1. AsNbO4 (P-1), sheet, 1 layer: LDA mean electron effective mass 2.13 m_e
2. Mn2Fe2Co intermetallic (#69): MEAM (force field) lowest optical phonon at the zone centre (negative if imaginary) 50.23 cm⁻¹